Simulation summary

amorphous In-Ga-Zn oxide (In:Ga:Zn = 3:1:2), O atom (bonded to 1 In, 1 Ga and 1 Zn; 3.88 Å from the defect) at an O vacancy (charge +2; the missing O was bonded to 3 In; nearest metals In at 2.5 Å, In at 2.6 Å, In at 3.0 Å, Zn at 3.2 Å and Zn at 3.4 Å); HSE06 on r²SCAN geometries (remark: such values missed their lab check; a learned potential made the glass); C_Q(¹⁷O): 3.91 MHz